- HfSn2S2Se4 (#12), 2D sheet, 1 monolayer: HSE06+D3 ionization energy 6.45 eV
- AgIn4AlSe8 (#111), neutral V_Se (next to 1 Al and 2 In), 28-atom cell, μ_i = μ_i(pure element): r²SCAN+D4 energy of formation 2.40 eV
- Sr2B2S5 (#1), Sb_S (site 5 of 5), 1 in every 20 substituted: r²SCAN total spin magnetic moment of the cell 1 Bohr magnetons, largest atomic spin magnetic moment 0.195 Bohr magnetons
- Sn11Si (#5): r²SCAN E_form 0.13 eV per atom
- Pt4Co (#87): r²SCAN a-axis length 6.141 Å, c lattice constant 3.899 Å, density 18.96 g cm⁻³, mean nearest-neighbour distance 2.720 Å, mean interatomic distance between cobalt and its 12 nearest neighbouring atoms 2.743 Å
- KGa3 (#22): TPSS theoretical largest energy gap near the Fermi level 0.252 eV, theoretical energy separation between the highest filled and lowest empty states 0.252 eV
- Ba3W2O9 (#167), Ce_W, 1 in every 4 substituted: HSE06 theoretical largest energy gap near the Fermi level 3.027 eV, theoretical energy separation between the highest filled and lowest empty states 1.306 eV, total spin magnetic moment of the cell 2 Bohr magnetons, largest atomic spin magnetic moment 0.444 Bohr magnetons
- pyrite-type zinc peroxide, (1 1 0) surface, 8.6 Å thick layer: PBEsol+U E_vac − E_CBM 3.93 eV
- PtTaNbS4Se2 (#8): r²SCAN+D3(BJ) E_form -0.98 eV per atom
- Po2Bi2S (#166), 2D sheet, 1 monolayer: HSE06+D3 ionization energy 5.23 eV
- Zr2TaRh (#123), Sn_Ta, 1 in every 8 substituted: HSE06 DOS within ~0.4 eV of E_F 0.696 states/eV per atom
- AgAuCl4 (silver tetrachloroaurate), Pb_Ag in a sheet, 1 in every 6 substituted: HSE06 theoretical largest energy gap near the Fermi level 2.003 eV, theoretical energy separation between the highest filled and lowest empty states 0.000 eV
- CaMg3 (#194), (10-11) surface, 3.9 Å thick layer: HISS work function φ 3.14 eV
- Mn2FeB2 (P4/mbm): PBEsol+SOC magnetic moment 0.89 μ_B/atom
- RuCu8Al3 (#156), neutral Ru_Cu (site 1 of 8), 36-atom simulation cell: BEEF-vdW DOS within ~0.4 eV of E_F 0.398 states/eV per atom
- Sb2AsS2 (#12), Mo_Sb (3-fold site), 1 in every 12 substituted: HISS theoretical largest energy gap near the Fermi level 0.809 eV, theoretical energy separation between the highest filled and lowest empty states 0.809 eV, total spin magnetic moment of the cell 3 Bohr magnetons, largest atomic spin magnetic moment 2.185 Bohr magnetons
- Al4Zr2C5 (R-3m), N substituting for C (next to 5 Al), 1 in 15: r²SCAN a-axis length 3.328 Å, c lattice constant 40.98 Å, avg. dopant–NN distance (5 neighbors) 2.056 Å, relative change in volume per atom -0.932 %
- BaCu2Al3 (#63), neutral V_Ba, 24-atom cell, μ_i = μ_i(pure element): PET-OMat-S (machine-learned potential) energy of formation 1.97 eV
- MgPd2Ga (#123), Zn_Ga, 1 in every 8 substituted: r²SCAN a-axis length 4.305 Å, c lattice constant 3.212 Å, avg. dopant–NN distance (8 neighbors) 2.708 Å, relative change in volume per atom -0.160 %
- BaCaZn (#129): PET-OMAD-S (machine-learned potential) (remark: without LO-TO splitting) highest phonon wavenumber at q = 0 (without LO–TO splitting) 163 cm-1
- NiCu2Al (#123), Zn_Al, x_Zn = 12.5%: r²SCAN DOS within ~0.4 eV of E_F 0.393 states/eV per atom
- MgSc4Cu5 (#123), neutral V_Mg, 40-atom simulation cell: r²SCAN average outward displacement of the defect's nearest neighbors -0.410 Å, maximum host-atom displacement 0.411 Å
- CuGaW2O8 (#15), Sn_Ga, 1 in every 4 substituted: r²SCAN substitution energy E_sub 2.02 eV
- Pb2FeNbO6 (#38): PBEsol+DMFT (remark: not the ground state) largest screened d-shell local moment in the paramagnetic phase 4.628 Bohr magnetons, maximum short-time (τ = 0) d-shell moment 4.663 Bohr magnetons
- MgAg2GeS4 (#82), (1 0 0) surface, 5.6 Å thick layer: PBEsol surface energy 0.44 J/m²
- BeAs2 (#14): PBEsol cell volume per atom 19.0 Å^3/atom
- rhombohedral antimony: r²SCAN a-axis length 4.342 Å, c lattice constant 11.61 Å [experimental value: a = 4.31 Å (trigonal)]
- Zr3TaS8 (#166), 2D sheet, 3 monolayers: r²SCAN+D3(BJ) work function φ 5.35 eV
- ZrTaIr2 (#123), (1 1 0) surface, 10.5 Å thick layer: PBEsol surface energy 2.65 J/m²
- Pd8PtTe6 (#1), two solute atoms far from each other: r²SCAN+SOC (remark: doubtful: it includes the strain energy of another functional's geometry) binding energy E_b of the defect pair (negative for attraction) 0.099 eV
- InGaAl3Sb5 (#44), (0 1 0) surface, 6.6 Å thick layer: mBEEF ionization energy 5.07 eV
- Nb4W3 (#8), (0 1 0) surface, 8.0 Å thick layer: r²SCAN surface energy 3.23 J/m²